Calculated properties

Within DFT (PBEsol), Ga₃NP₂ [P3m1] is found to have a formation enthalpy of -0.25 eV per atom.
RhPtAl2 [P4/mmm] was studied in DFT (r2SCAN), where its formation enthalpy equals -1.07 eV per atom.